| Compound | System | Functional | Remark | Ground-state intrinsic atomic orbital (IAO) charge on the carbon atom [e] |
|---|---|---|---|---|
| 4H-SiC with SiO2 films on its polar faces | C atom (bonded to 1 B at 1.66 Å and 3 Si at 1.88 to 1.98 Å; bonded to the added B; 1.3 Å into the 4H-SiC from the interface at the Si face (0001) of 4H-SiC) at a Si dangling bond (backed by three C) with B in place of the Si (charge 0; 1.2 Å into the 4H-SiC from the interface at the Si face (0001) of 4H-SiC) in a stack | HSE06 | one small model of the interface | -0.85 |
| HfO2/SiO2 on strained Si0.75Ge0.25(001) lattice-matched in plane to Si | added C atom (bonded to 1 H at 1.11 Å and 3 Si at 1.96 to 1.97 Å; 2.8 Å into the Si0.75Ge0.25 from the Si0.75Ge0.25/SiO2 interface at the channel's upper face) at C on Si's site with added H (charge 0; spin moment 1 μB; 3.1 Å into the Si0.75Ge0.25 from the Si0.75Ge0.25/SiO2 interface at the channel's upper face) in a stack | HSE06 | one small model of the interface; the alloy is an ordered stand-in | -0.82 |